Calculated properties

Cu<sub>2</sub>O(100) surface bearing 5.6 bridging OH groups per nm², representing the native oxide of copper, reaction Ru(EtCp)2 → C14H17Ru* + H* (by C-H scission, and then H2O leaves to the gas; Ru(EtCp)2 = bis(ethylcyclopentadienyl)ruthenium) at a full inhibitor layer of (dimethylamino)trimethylsilane (bound by SiMe3(NMe2) + H* → SiC3H9* + C2H7N; 2.8 per nm²), less one molecule per cell,, 1.43 nm² cell
functional: r2SCAN+rVV10
remark: not checked against measurements
reaction energy from the separated reactants to the adsorbed products: 0.24 eV
reaction energy from the separated reactants to the separated products: 0.77 eV

reduced-density amorphous InGaZnO<sub>4</sub> (ρ = 5.53 g cm⁻³), O atom (bonded to 1 In, 1 Ga and 1 Zn at 1.83 to 2.16 Å), defect-free, quenched sample 7
functional: r2SCAN with semicore states
remark: such values missed their lab check; a learned potential made the glass
¹⁷O quadrupolar coupling constant C_Q: 3.99 MHz